## rhombohedral Cu4I5Li in R-3m
DFT-HSE06 results
calculated band-gap energy: 1.47 eV

## Mg4Zn3O7 in I4/mmm, -4.5% biaxial strain in the (001) plane
DFT-r2SCAN results
calculated band-gap energy: 2.24 eV